We ran MACE-MPA-0 (machine-learned potential) on Fe5Ir4 (I4/mmm) (remark: without LO-TO splitting) and found that its highest phonon wavenumber at q = 0 (without LO–TO splitting) is 216 cm^-1.
We ran r2SCAN on carbon substituting for nitrogen in ZrTiN (Pmmn) (site fraction 1/8) and found that its unit-cell edge length a is 3.190 angstrom, its b is 4.128 angstrom, its c-axis length is 6.632 angstrom, its average distance from the dopant site to its 6 nearest neighbors is 2.165 angstrom and its ΔV/V (per-atom volumes) is 0.672 %.
When silver substituting for iron (next to 8 Fe) in D03 Fe3Ge (site fraction 1/24) is calculated with N12 (remark: doubtful: it includes the strain energy of another functional's geometry), the substitution energy E_sub is 2.07 eV.
When TiPt5(100) (Cmmm) (9.7 Å slab) is calculated with HSE06, the computed energy band gap is 0.00 eV.
When CoPd9Cu2 (P4/mmm) is calculated with r2SCAN (remark: not the ground state), the unit-cell edge length a is 3.845 angstrom and the c-axis length is 11.52 angstrom.
We ran r²SCAN+D4 on a neutral C interstitial in Ag9In2Bi (P4/mmm) (24-atom cell, from the pure elements) and found that its formation energy E_f is 3.81 eV.
When LaPdMnGe2(100) (I-4m2) (8.5 Å slab) is calculated with PBEsol, the surface energy per unit area is 1.53 J/m^2.
When the (100) surface of Ba2RhPdGa (P4/nmm) (8.9 Å film) is calculated with PBEsol+DMFT, the largest screened d-shell local moment in the paramagnetic phase is 0.045 Bohr magnetons, the max. d-shell μ_inst is 1.125 Bohr magnetons and the quasi-particle mass in units of the bare band mass is 1.023.
We ran LDA on TaMo2S3Se3 (Cm) and found that its DOS within ~0.4 eV of E_F is 0.379 states/eV per atom.
We ran PBEsol on thorium nitride fluoride(10-10) (R-3m) (4.6 Å slab) and found that its ionization potential is 3.75 eV.
When AgZnGaSe3(010) (Cm) (8.0 Å slab) is calculated with SevenNet-0 (machine-learned potential), the surface energy per unit area is 0.22 J/m^2.
We ran PBEsol on Ga substituting for Ge (site 1 of 3) in Sn2Ge3S2Se3 (Cm) (1 in 9) and found that its unit-cell edge length a is 6.898 angstrom, its b is 3.951 angstrom, its average distance from the dopant site to its 6 nearest neighbors is 2.769 angstrom and its ΔV/V (per-atom volumes) is -1.348 %.
When Ba3Be3As2PH3 (R3) is calculated with HSE06, the formation energy is -0.79 eV per atom.
We ran SevenNet-l3i5 (machine-learned potential) on a neutral Cs vacancy in Cs2Ag2HfSe4 (C222) (36-atom cell, from the pure elements) and found that its formation energy E_f is 2.33 eV.
We ran HSE12s on Ca5Au2 (C2/c) and found that its computed energy band gap is 0.00 eV.
We ran PBEsol on Sc5Fe(100) (C2/m) (5.1 Å slab) and found that its surface energy per unit area is 1.14 J/m^2.